S grain-boundary diffusion in fcc Rh along the Σ5 (210)[001] symmetric tilt boundary was studied in PBEsol (remark: the same calculation in r2SCAN missed its lab check), where its energy barrier for migration along [001] of the pair formed by S on a Rh site and a Rh vacancy equals 1.04 eV, its energy barrier for migration along [1-20] of the pair formed by S on a Rh site and a Rh vacancy equals 1.53 eV, its barrier to sulfur migration by an interstitial or interstitialcy mechanism along [001] equals 1.12 eV and its barrier to sulfur migration by an interstitial or interstitialcy mechanism along [1-20] equals 1.53 eV.